First-principles data

We ran DFT-HSE06 on Cu2ZnSnSe2Te2 [Fmm2] and found that its DOS near EF (about ±0.4 eV) is 0.033 states/eV per atom.